Calculations on ordered Cs0.5Li0.5S (space group #156) with DFT-LDA (remark: doubtful: it includes the strain energy of another functional's geometry) yield a ΔE_f of -0.9 eV/atom.
Calculations on PbHF (space group #216) with GGA-PBEsol yield a ΔE_f of -0.9 eV/atom.
With PBE+D3(BJ), we obtain for MgZn2O3 (space group #12) (ordered, space group C2/m, 50% unlike pairs) (remark: doubtful: it includes the strain energy of another functional's geometry) a ΔE_f of -1.9 eV/atom.
With SevenNet-0 (machine-learned potential), we obtain for Al2GaP2As (space group #44) a ΔE_f of -0.5 eV/atom.
With r²SCAN+D4, we obtain for strontium zinc oxide (SrZnO2) (space group #62) (remark: doubtful: it includes the strain energy of another functional's geometry) a ΔE_f of -2.4 eV/atom.
With GGA-PBEsol, we obtain for TaCoNi2Al2 (space group #38) a ΔE_f of -0.4 eV/atom.
With SevenNet-0 (machine-learned potential), we obtain for 1T-vanadium ditelluride (space group #164) (remark: doubtful: it includes the strain energy of another functional's geometry) a ΔE_f of -0.3 eV/atom.
Calculations on GeSiP2Cl2 (space group #25) with r²SCAN+D3(BJ) yield a ΔE_f of -0.1 eV/atom.